Computed values

Q: What does optB88-vdW//rev-vdW-DF2 give for the reaction Ru(cymene)(tmm)* → Ru(CH2C(CH)CH2)(cymene)* + H* on Ru(0001) precovered with 1.9 tmm per nm² (1.59 nm² cell, cymene: p-cymene, tmm: trimethylenemethane) (remark: the same calculation in rev-vdW-DF2 missed its lab check on clean surfaces' barriers; the barrier may be too low, as DFT didn't follow the whole path; any barrier to entering the layer is left out)?
A: The transition-state energy relative to the gas-phase reactant is -0.62 eV.

Q: What does RPBE//rev-vdW-DF2 give for the dissociation of adsorbed MoO2I2 into adsorbed MoO2I and I on H-precovered Mo(110) (10.7 H atoms per nm²) (surface cell area 1.12 nm²)?
A: The transition-state energy relative to the gas-phase reactant is -2.33 eV and the change in apparent activation energy relative to the clean surface, both measured from the gas phase is 1.36 eV.